Calculated properties

Within GGA-PBE, the (110) surface of IrPtCoAl3 [P4mm] (8.1 Å film) (remark: doubtful: it includes the strain energy of another functional's geometry) is found to have a surface energy of 1.79 J/m².
The (11-20) surface of YInTeSe [R3m] (6.3 Å film) was studied in GGA-PBEsol, where its surface energy equals 0.59 J/m².
MnP-type WP(1 0 0) [Pnma] (film thickness 5.7 Å) was studied in GGA-PBEsol, where its surface energy equals 2.50 J/m².
HfWN$_2$O$_2$(0 1 0) [Pc] (film thickness 5.0 Å) was studied in GGA-PBEsol, where its surface energy equals 0.52 J/m².